First-principles data

When intermetallic PtCu₆ [R-3, no. 148] is calculated with HSE06, the mean density of states in a window of roughly ±0.4 eV centred on E_F is 0.239 states/eV per atom.

We ran HSE06 on a neutral In-on-Sc antisite defect (site 3 of 5) in ordered Sc₀.₆₂₅In₀.₂₅Ga₀.₁₂₅N [Cm, no. 8] (calculated in a cell of 32 atoms) and found that its calculated widest gap in the density of states around E_F is 2.637 eV and its calculated ε(lowest unoccupied) − ε(highest occupied) is 2.637 eV.

We ran HSEsol on DyWB4 [Pbam] and found that its net magnetization is 0.83 μ_B/atom.

When ordered In₀.₇₅Ga₀.₂₅Te₀.₇₅Se₀.₂₅ [Pm, no. 6] is calculated with HSE06+D3, the calculated energy band gap is 0.78 eV.

We ran PBEsol on the (001) surface of MnNiGe [Pnma] (7.0 Å film) and found that its average nearest-neighbor distance is 2.376 Å, its film thickness t from the outermost nuclear positions is 5.740 Å and its shortest interatomic distance is 2.298 Å.

We ran SevenNet-l3i5 (machine-learned potential) on an intermetallic Mn₅Fe₂Ni₃(110) slab [P4/mmm, no. 123] (4.0 Å slab) and found that its surface energy is 1.51 J/m².

When a neutral Rh-on-Y antisite in YRh2Sn [P4/mmm] (32-atom cell) is calculated with PBEsol, the mean density of states in a window of roughly ±0.4 eV centred on E_F is 0.576 states/eV per atom.

When KCuSiC [P4mm, no. 99] is calculated with MS2, the hole conductivity effective mass (directional harmonic mean) is 0.835 m0.

When Pd-site Au (next to 6 Ag, 2 In and 3 Ni) in intermetallic PdNiAgIn₂ [P3m1, no. 156] (substituted fraction x = 1/6) is calculated with r2SCAN, the substitution energy is 0.18 eV.

We ran PBEsol on Al substituting for Si (next to 6 Cr and 4 Si) in Cr3Si4 [I4/mmm] (1 in 20) and found that its mean density of states in a window of roughly ±0.4 eV centred on E_F is 0.377 states/eV per atom.

When the (010) surface of Ba2RuO2Se2 [C2/m] (8.0 Å film) is calculated with r2SCAN, the largest on-site spin moment is 1.284 μ_B.

We ran HSE06 on Ge-site Si in C11b MoGe₂ (substituted fraction x = 1/18) and found that its substitution energy is -0.44 eV.

When an intermetallic Co₄Ni₅(100) slab [I4/mmm, no. 139] (3.7 Å slab) is calculated with r2SCAN+rVV10, the net magnetization is 1.34 μ_B/atom.

We ran PBEsol+DMFT on an intermetallic TaMnCo₂(110) slab [Fm-3m, no. 225] (4.2 Å slab) and found that its largest lasting magnetic moment of any d shell in the paramagnetic regime is 3.752 μ_B and its maximum equal-time d-shell moment is 3.871 μ_B.

We ran HSE06 on Cd substituting for Tl in TlGeVCl6 [P312] (25% Cd) and found that its calculated ε(lowest unoccupied) − ε(highest occupied) is 0.289 eV, its total spin magnetic moment of the cell is 9 μ_B and its largest on-site spin moment is 2.557 μ_B.

We ran HSE06 on O-site Se (site 2 of 2) in potassium strontium niobium oxide KSrNb₂O₆ [Cmmm, no. 65] (substituted fraction x = 1/18) and found that its substitution energy is 5.49 eV.